Calculated properties

We ran r2SCAN+rVV10 on the reaction MoCl5 → MoCl4* + Cl* at a full inhibitor layer of aniline (bound by aniline → C6H6N* + ½ H2; 1.9 per nm²), less one molecule per cell, on bare Ru(0001) slab (lateral cell area: 1.57 nm²) (remark: an unconfirmed saddle; other bonds change too) and found that its Mo–Cl distance between the reacting atoms in the transition state is 3.02 angstrom and its Cl–Ru distance between the reacting atoms in the transition state is 2.35 angstrom.

We ran r2SCAN+rVV10 on the reaction MoOCl4 → MoOCl3* + Cl* at a full inhibitor layer of 3-hexyne (bound by hexyne → C6H9* + ½ H2; 3.4 per nm²) on bare W(110) (1.48 nm² cell) (remark: its electronic state is in doubt) and found that its Mo–Cl distance between the reacting atoms in the transition state is 2.71 angstrom and its Cl–W distance between the reacting atoms in the transition state is 3.45 angstrom.

We ran r2SCAN+rVV10 on the reaction MoO2Cl2 → MoO2Cl* + Cl* at a full inhibitor layer of trichloro(propyl)silane (bound by Si(nPr)Cl3 → SiC3H7* + 3 Cl*; 2.0 per nm²), less one molecule per cell, on bare Mo(110) (1.54 nm² cell) (remark: an unconfirmed saddle; the inhibitors move aside, over an unknown barrier; the reference layer relaxed to a lower form) and found that its shorter forming-or-breaking Mo-Cl distance at the TS is 2.46 angstrom, its transition-state Mo-Cl distance of the reacting pairs, longer of the two is 2.58 angstrom and its Mo–Mo distance at the reaction center in the transition-state structure is 2.67 angstrom.